{"compound": "Tm2GeTe4", "space_group": "C2/m, no. 12", "method": "r²SCAN+rVV10", "remark": "4f levels left out", "calculated minimum direct band gap [eV]": 1.32}
{"compound": "Al2V2O7", "space_group": "C2/c, no. 15", "method": "HSE06", "calculated minimum direct band gap [eV]": 2.66, "density [g/cm3]": 3.54, "energy above the lowest-energy combination of other phases [meV atom⁻¹]": 65}
{"compound": "HgZnTe2", "space_group": "P-4m2, no. 115", "method": "HSE06", "calculated minimum direct band gap [eV]": 0.90, "calculated band gap including spin-orbit coupling [eV]": 0.60}
{"compound": "FeMoO3", "space_group": "P6_3/mmc, no. 194", "method": "r²SCAN+U", "calculated minimum direct band gap [eV]": 1.28}
{"compound": "Ca3MnN3", "space_group": "Cmcm, no. 63", "method": "r²SCAN", "calculated minimum direct band gap [eV]": 0.71}
{"compound": "Mo5O12", "space_group": "Pbcn, no. 60", "method": "HSE06", "calculated minimum direct band gap [eV]": 2.08, "density [g/cm3]": 3.69}
{"compound": "LiSrAs", "space_group": "Pnma, no. 62", "method": "HSE06", "calculated minimum direct band gap [eV]": 1.69}
{"compound": "CaAl2SiC3", "space_group": "Pnma, no. 62", "method": "HSE06", "calculated minimum direct band gap [eV]": 2.11}
{"compound": "HfO(CO3)", "space_group": "P2_1/c, no. 14", "method": "r²SCAN+rVV10", "calculated minimum direct band gap [eV]": 5.23}
{"compound": "Ta2Mo2O11", "space_group": "R-3m", "method": "HSE06", "calculated minimum direct band gap [eV]": 4.06}
{"compound": "Cs5GeO3(NH)(NH2)", "space_group": "Pc", "method": "r²SCAN", "calculated minimum direct band gap [eV]": 1.96}
{"compound": "Ba3FeWN5", "space_group": "Cmc2_1, no. 36", "method": "r²SCAN", "calculated minimum direct band gap [eV]": 1.50}
{"compound": "MnZrO4", "space_group": "I4_1md, no. 109", "method": "HSE06", "calculated minimum direct band gap [eV]": 2.55}
{"compound": "Sr2AlSbO5", "space_group": "Pbcm, no. 57", "method": "r²SCAN", "calculated minimum direct band gap [eV]": 4.07}
{"compound": "Ca2MnAsO6", "space_group": "Cc, no. 9", "method": "HSE06", "calculated minimum direct band gap [eV]": 2.46}
{"compound": "Bi4TeS5", "space_group": "Pmn2_1, no. 31", "method": "r²SCAN+rVV10", "calculated minimum direct band gap [eV]": 1.40}
{"compound": "CoHf2O5", "space_group": "Cmcm, no. 63", "method": "r²SCAN+U", "calculated minimum direct band gap [eV]": 4.00}
{"compound": "MnWO4(SeO3)", "space_group": "P2_1/c, no. 14", "method": "HSE06+D3", "calculated minimum direct band gap [eV]": 2.82, "density [g/cm3]": 6.07}
{"compound": "NaMn3AlO8", "space_group": "P-1, no. 2", "method": "HSE06", "calculated minimum direct band gap [eV]": 3.49, "density [g/cm3]": 4.32, "energy above the lowest-energy combination of other phases [meV atom⁻¹]": -10}
{"compound": "Ba3Ca4Gd3Lu3NiTe12", "space_group": "R3, no. 146", "method": "HSE06", "calculated minimum direct band gap [eV]": 0.45}
{"compound": "BiS2 (bismuth disulfide)", "space_group": "Cmc2_1, no. 36", "method": "HSE06", "calculated minimum direct band gap [eV]": 1.52}
{"compound": "AlPO4 (aluminum phosphate)", "space_group": "P2_1, no. 4", "method": "r²SCAN0", "calculated minimum direct band gap [eV]": 8.57, "density [g/cm3]": 2.19, "energy above the lowest-energy combination of other phases [meV atom⁻¹]": 7, "expt.": "AlPO4 (berlinite, P3121): density 2.58 g/cm³"}
{"compound": "ZnGaTe2I", "space_group": "C222_1, no. 20", "method": "HSE06", "calculated minimum direct band gap [eV]": 1.89, "calculated band gap including spin-orbit coupling [eV]": 1.61}
{"compound": "Ba4As2Te", "space_group": "P-4, no. 81", "method": "HSE06", "calculated minimum direct band gap [eV]": 1.66}